Computed values

When a single Ir adatom on Si(111), with one Cl on each top Si atom is calculated with r²SCAN+rVV10 (remark: it lies within the top layers, so is no ordinary adatom; may depend on the cell and k-mesh), the shortest adatom–Si bond length at the global-minimum site is 2.35 Å, the adsorption height at the most stable site, measured from the clean surface's topmost atom is -2.50 Å and the absolute value of the Hirshfeld-projected spin moment on the adatom, most stable site is 0.11 μ_B.